DFT results

Task: estimate the r2SCAN meta-GGA result for AgAsBa2HfO3 in P4/nmm.
Answer: density 7.71 g/cm3, energy relative to the most stable decomposition products 164 meV/atom and energy of cohesion 5.57 eV/atom